Computed values

compound; symmetry; system; method; remark; total magnetic moment per atom [μ_B/atom]; measured
Mn2AlB2 MAB phase; Cmmm, orthorhombic; -; DFT (PBE); -; 0.15; -
L10 NiFe (110) surface; -; 5.3-Å-thick slab; RPBE; -; 1.78; -
MnFeIn4O8; F-43m, cubic; -; DFT (PBE); not the ground state; 0.65; -
double perovskite LiLa2RuO6 (010) surface; -; 11.6-Å-thick slab; r²SCAN+D3(BJ)-ATM; not the ground state; 0.30; -
MnCoGe2; P6/mmm, hexagonal; -; WC; -; 0.41; -
magnesioferrite (MgFe2O4); -; -; DFT (r2SCAN); not the ground state; 1.43; saturation moment per atom 0.157 μB (spinel, extrapolated to 0 K)
In; -; film, in (001) orientation,, ~7 Å thick, outermost In replaced by Fe; optB86b-vdW; -; 1.25; -
spinel CuCr2S4; -; -; DFT (PBEsol); -; 0.72; saturation moment per atom 0.654 μB (spinel, 4 K)